r2SCAN-D4/SMD//B3LYP-D4 predicts that the neutral hydrolysis of the Si–H bond of SiGe in aqueous media (cluster model: Si(GeH3)(OH)2–H) (3 further explicit waters, in pure water, associative path) (remark: this method missed its lab check; in ωB97M-V/SMD it lies below a neighboring minimum, so is no barrier from that side) has a free energy of TS1 with respect to the isolated reactants at 25 °C (Si–O formation with 2 H transfers) of 66.1 kJ mol⁻¹. ωB97M-V/C-PCM//B3LYP-D4 predicts that the aqueous cleavage of the Si-O bond of Si(C3H7)(OH)2-OSiH3 (a cluster model of a low-k film or a silane's monolayer) by acid hydrolysis with H3O⁺ (3 further explicit waters, etchant at 1 mol/L, associative path) (remark: this method missed its lab check; in ωB97M-V/SMD it lies below a neighboring minimum, so is no barrier from that side; probably too high, as the hydronium must stay beside the bond) has a free energy of TS1 with respect to the isolated reactants at 25 °C (Si–O formation with 2 H transfers) of 89.3 kJ mol⁻¹. DLPNO-CCSD(T)/CBS//B3LYP-D4 plus ωB97M-V/SMD solvation gives the aqueous oxidation of the Si-Si bond of SiH(SiH3)F-SiH3 (a cluster model of silicon) by H2O2 (3 further explicit waters, etchant at 1 mol/L, multistep oxidation) (remark: this method missed its lab check; in ωB97M-V/SMD it lies below a neighboring minimum, so is no barrier from that side) a G(TS1) − G(separated reactants) for Si–O bond formation with H transfer at 25 °C of 54.0 kJ mol⁻¹. r2SCAN-D4/SMD//B3LYP-D4 gives the aqueous cleavage of the Si-O bond of Si(OH)-O at a corner of the cube Si8O12, whose other corners bear H (a cluster model of SiO2) by HF (3 further explicit waters, etchant at 1 mol/L, associative path) (remark: this method missed its lab check; in ωB97M-V/SMD it lies below a neighboring minimum, so is no barrier from that side) an activation free energy from the separated reactants to the first transition state (Si–F bond formation) at 25 °C of 23.6 kJ mol⁻¹. ωB97M-V/SMD//B3LYP-D4 gives the aqueous cleavage of the Ga-O bond of [Ga(OH)3-OSi(OH)3]⁻ (a cluster model of a silicate of Ga) by HCl (3 further explicit waters, etchant at 1 mol/L, its parts already together, a path on which the metal first binds the new group) (remark: this method missed its lab check; the vibrations don't confirm a saddle; includes the metal's uptake of water; the metal may hold too few waters; forms with a further bridge, which can be much lower, were left out) an activation free energy from the separated reactants to the first transition state (Ga–Cl bond formation) at 25 °C of -19.1 kJ mol⁻¹. ωB97M-V/SMD//B3LYP-D4 predicts that the aqueous cleavage of the Ti-N bond of Ti(NH2)3-NHTi(NH2)3 (a cluster model of a nitrogen-rich nitride of Ti) by H3PO4 (3 further explicit waters, etchant at 1 mol/L, a path on which the metal first binds the new group) (remark: this method missed its lab check; in ωB97M-V/SMD it lies below a neighboring minimum, so is no barrier from that side; includes the metal's uptake of water; the metal may hold too few waters; forms with a further bridge, which can be much lower, were left out) has an activation free energy from the separated reactants to the first transition state (Ti–O bond formation) at 25 °C of -378.2 kJ mol⁻¹. PBE0-D3(BJ)/SMD//B3LYP-D4 gives ethylenediamine-promoted Ge–Si bond hydrolysis of the SiGe cluster model GeH2(SiH3)-SiH3 in water (3 further explicit waters, etchant at 1 mol/L, direct path with no adduct) (remark: this method missed its lab check; no saddle was found, so a constrained structure stands in for it) a Gibbs free energy change from the isolated reactants to the first transition state, where the germanium–oxygen bond forms and the germanium–silicon bond breaks, at 25 °C of 141.5 kJ mol⁻¹. ωB97M-V/C-PCM//B3LYP-D4 gives In–As bond oxidation in InCl2(H2O)-AsH2 (InAs cluster model) by aqueous H2O2 (3 further explicit waters, etchant at 1 mol/L, multistep oxidation) (remark: this method missed its lab check; probably too high, as this functional overestimates saddles with a long O-O bond; includes the metal's uptake of water; the metal may hold too few waters) a Gibbs energy of the first transition state relative to the separated reactants (As-O forms, O-O breaks and 3 H transfers, 25 °C) of 114.6 kJ/mol. ωB97M-V/C-PCM//B3LYP-D4 predicts that the breaking of the Ge-O bond in a cluster model of GeO2, GeF3-OGe(OH)3, on reaction with HF in the aqueous phase (3 further explicit waters, etchant at 1 mol/L, associative path) (remark: this method missed its lab check; no saddle was found, so a constrained structure stands in for it; in ωB97M-V/SMD it lies below a neighboring minimum, so is no barrier from that side) has a G(TS1) − G(separated reactants) for Ge–F bond formation with H transfer at 25 °C of 19.2 kJ mol⁻¹. r2SCAN-D4/SMD//B3LYP-D4 gives ethylenediamine-assisted hydrolysis of the Si–N bond in the silicon nitride cluster model SiF3-N(SiH3)2 in aqueous solution (3 further explicit waters, etchant at 1 mol/L, associative path) (remark: this method missed its lab check; no saddle was found, so a constrained structure stands in for it) an activation free energy from the separated reactants to the first transition state (Si–O bond formation) at 25 °C of 26.8 kJ mol⁻¹. r2SCAN-D4/SMD//B3LYP-D4 gives the aqueous cleavage of the Sn-O bond of Sn(CH3)(OH)2-OSn(OH)2CH3 (a cluster model of a tin-oxo resist) by H2PO4⁻ (3 further explicit waters, etchant at 1 mol/L, a path on which the metal first binds the new group) (remark: this method missed its lab check; the vibrations don't confirm a saddle; includes the metal's uptake of water; the metal may hold too few waters; forms with a further bridge, which can be much lower, were left out) an activation free energy from the separated reactants to the first transition state (Sn–O bond formation) at 25 °C of -12.0 kJ mol⁻¹. ωB97M-V/SMD//B3LYP-D4 gives the Ge-H oxidation step for SiGe in aqueous PAA (peracetic acid) modeled with the Ge(SiH3)2F-H cluster (3 further explicit waters, etchant at 1 mol/L, multistep oxidation) (remark: this method missed its lab check; no saddle was found, so a constrained structure stands in for it) an activation free energy from the separated reactants to the first transition state (Ge–O bond formation) at 25 °C of 24.9 kJ mol⁻¹.